| compound | space group | system | functional | smallest-magnitude principal value of the ¹⁷O hyperfine tensor [MHz] | intermediate-magnitude principal value of the ¹⁷O hyperfine tensor [MHz] | largest-magnitude principal value of the ¹⁷O hyperfine tensor [MHz] | core spin-polarisation contribution to A_iso(¹⁷O) [MHz] |
|---|---|---|---|---|---|---|---|
| monoclinic hafnium(IV) oxide | P2_1/c | lanthanum incorporated on the hafnium sublattice neighboring carbon incorporated on the oxygen sublattice, charge 0, spin 1/2, on the O site with 4 Hf at a mean 2.20 Å, about C1 symmetry, nucleus: O with 4 Hf at 2.20 to 2.22 Å, 2.7 Å from the atom with the most spin | HSE | -3.12 | -3.36 | -10.2 | 1.52 |